Simulation summary

Na3La(O2)3 (P1, triclinic)
functional: r2SCAN
net spin moment: 0.00 μ_B/atom

CuAl2-type Zr2Ni(001), spin-restricted
functional: r2SCAN
surface formation energy: 1.97 J m-2

Sr3Pt2 intermetallic (R-3, rhombohedral), (0001) face
functional: r2SCAN+rVV10
surface formation energy: 0.77 J m-2

zircon-type lutetium orthovanadate (I41/amd, tetragonal)
functional: r2SCAN+rVV10
modulus of rigidity: 59 GPa
Young's modulus: 157 GPa

K2Sn(AsO4)2 (P-3)
functional: r2SCAN
cell volume per atom: 16.4 A^3/atom

barium vanadium carbide BaV4C4 (Cmmm, orthorhombic)
functional: r2SCAN
volumetric mass density: 5.06 g/cc
cohesive energy: 6.02 eV per atom
DOS(EF): 0.326 per eV per atom

CaC2S2O6F6 (calcium triflate) (R-3, rhombohedral)
functional: HSE06
theoretical E_gap: 8.56 eV

SrAl2C2 (P-3m1)
functional: r2SCANh
cell volume per atom: 14.1 A^3/atom